Ti2Cr (I4/mmm) by r2SCAN => formation energy 0.16 eV/atom
CrB-type VB by PET-OMAD-S (machine-learned potential) => formation energy -0.90 eV/atom; vs experiment: formation enthalpy -33.1 kcal/mol (298 K)
YLuTa2S8 (P2/m), 1/1 SL by vdW-DF-cx (remark: doubtful: it includes the strain energy of another functional's geometry) => formation energy -1.57 eV/atom
TaV5 (P-3m1) by HSE06 (remark: doubtful: it includes the strain energy of another functional's geometry) => formation energy 0.04 eV/atom
CrV2C (Cmcm) by optB88-vdW (remark: doubtful: it includes the strain energy of another functional's geometry) => formation energy -0.22 eV/atom
B11 TiAu (P4/nmm) by PBEsol => formation energy -0.47 eV/atom
TaWRh4Ni2 (Amm2), 3/3 SL by PET-OMat-S (machine-learned potential) => formation energy -0.37 eV/atom
LiRuNiGa (F-43m) by r2SCAN => formation energy -0.17 eV/atom
3R-NbS2 by r²SCAN+rVV10 => formation energy -1.29 eV/atom; vs experiment: NbS2 (phase not stated): formation enthalpy -356 kJ/mol, or -1.23 eV/atom (298.15 K)
Fe4Pt6CoNi (P4/mmm), 1/1 SL by PBEsol => formation energy -0.16 eV/atom
SrY2Se2S2 (P2), 2 + 2 superlattice by r2SCAN => formation energy -2.34 eV/atom
Rb2AlGaS4 (Pm), 2/2 SL by HSE06 => formation energy -1.27 eV/atom
Pd3CuAgSb (Pmma), 2/2 SL by r²SCAN+SOC (remark: doubtful: it includes the strain energy of another functional's geometry) => formation energy -0.22 eV/atom
TaMoIr4Co2 (Pm), 1/1 SL by PET-OMat-S (machine-learned potential) => formation energy -0.39 eV/atom
CaMgSn2O6 (Amm2), 1/1 SL by HSE06 => formation energy -2.10 eV/atom
Pd6AlIn (R-3m), 2 + 2 superlattice by r2SCAN => formation energy -0.54 eV/atom